{"compound": "SrCo2O3", "space_group": "#65", "method": "WC", "remark": "doubtful", "net magnetization [μB/atom]": 0.56}